Formula	Case	Method	Remark	Valence-band edge referenced to that of the wurtzite film, with anion-site alignment [eV]	Conduction-band minimum (CBM) position vs. that of the WZ film, with energies lined up at the anions [eV]
layered hexagonal (held flat) AlN with Lu on 33.3% of the cation sites	clamped to the wurtzite phase's (0001) plane at +2% biaxial strain, one quasi-random Al32Lu16N48 cell	HSE06 on r2SCAN+rVV10 geometries	not checked against measurements	1.18	-0.37
layered hexagonal (held flat) ZnO with Mg on 66.7% of the cation sites	clamped to the wurtzite phase's (0001) plane at -1% biaxial strain, one quasi-random Mg32Zn16O48 cell	HSE06 on r2SCAN+rVV10 geometries	not checked against measurements	0.41	0.69
AlN:Lu (8.33 cat%), layered hexagonal structure with the layers fixed flat	lattice-matched in plane to wurtzite (0001), biaxially strained by +2%, one SQS supercell (Al44Lu4N48)	HSE06 on r2SCAN+rVV10 geometries	not checked against measurements	1.24	0.50
GaN:Y (8.33 cat%), layered hexagonal structure with the layers fixed flat	lattice-matched in plane to wurtzite (0001), biaxially strained by -2%, one SQS supercell (Ga44Y4N48)	HSE06 on r2SCAN+rVV10 geometries	not checked against measurements	-0.06	-0.33
layered hexagonal (held flat) AlN	clamped to the wurtzite phase's (0001) plane at +2% biaxial strain	HSE06 on r2SCAN+rVV10 geometries	not checked against measurements	1.22	0.95
layered hexagonal (held flat) Al0.75Sc0.25N with La on 16.7% of the cation sites	clamped to the wurtzite phase's (0001) plane at -1% biaxial strain, one quasi-random Al28Sc12La8N48 cell	HSE06 on r2SCAN+rVV10 geometries	not checked against measurements	0.31	-0.08
layered hexagonal AlN alloyed with Ca and Si (8.33% and 8.33% of the cation sublattice, respectively), flat layers imposed	lattice-matched in plane to wurtzite (0001), biaxially strained by +3%, one SQS supercell (Al40Ca4Si4N48)	HSE06 on r2SCAN+rVV10 geometries	not checked against measurements	0.69	0.80
AlN:Sc (8.33 cat%), layered hexagonal structure with the layers fixed flat	lattice-matched in plane to wurtzite (0001), biaxially strained by -2%, one SQS supercell (Al44Sc4N48)	HSE06 on r2SCAN+rVV10 geometries	not checked against measurements	1.76	-0.17
layered hexagonal (held flat) AlN with B on 16.7% of the cation sites	clamped to the wurtzite phase's (0001) plane at -3% biaxial strain, one quasi-random Al40B8N48 cell	HSE06 on r2SCAN+rVV10 geometries	not checked against measurements	0.37	-0.85
layered hexagonal (held flat) AlN with B on 4.17% of the cation sites	clamped to the wurtzite phase's (0001) plane at +3% biaxial strain, one quasi-random Al46B2N48 cell	HSE06 on r2SCAN+rVV10 geometries	not checked against measurements	1.07	0.58
AlN:Sc (33.3 cat%), layered hexagonal structure with the layers fixed flat	lattice-matched in plane to wurtzite (0001), biaxially strained by 0%, one SQS supercell (Al32Sc16N48)	HSE06 on r2SCAN+rVV10 geometries	not checked against measurements	1.46	-0.63
Al0.67Sc0.33N:Ga (16.7 cat%), layered hexagonal structure with the layers fixed flat	lattice-matched in plane to wurtzite (0001), biaxially strained by -3%, one SQS supercell (Al24Sc16Ga8N48)	HSE06 on r2SCAN+rVV10 geometries	not checked against measurements	1.23	-0.42